r2SCAN+rVV10 run on wurtz-stannite copper zinc silicon sulfide finished: maximum acousto-optical figure of merit n⁶p²/(ρv³) for longitudinal sound waves = 3.92 10⁻¹⁵ s³/kg, Brillouin figure (n⁷p²/ρv)_max = 351 10⁻⁹ m² s/kg, mean refractive index change per unit pressure = 3.21 10⁻³ per GPa, stress-optical constant C_max = 20.05 per TPa
r2SCAN+rVV10 run on tetragonal calcium tungsten oxide in I4_1/a finished: maximum acousto-optical figure of merit n⁶p²/(ρv³) for longitudinal sound waves = 5.08 10⁻¹⁵ s³/kg, Brillouin figure (n⁷p²/ρv)_max = 170 10⁻⁹ m² s/kg, mean refractive index change per unit pressure = 7.93 10⁻³ per GPa, stress-optical constant C_max = 13.87 per TPa